Calculated properties

| compound | system | theory | remark | Q_Bader of O (final state, incl. core-hole charge) [e] | number of electrons gained by the adsorbate on core-hole formation from Bader analysis, which overestimates the charge transfer |
|---|---|---|---|---|---|
| monoclinic HfO2(001) hydroxylated to 7.6 bridged OH groups/nm² | O atom (bonded to H and O, and to Hf of the surface) of intact adsorbed H2O2, coverage 0.95 per nm² | r²SCAN on r²SCAN+rVV10 geometries | less sure, as electrons probably drifted into a level that the hole pulls down | -0.49 | 0.32 |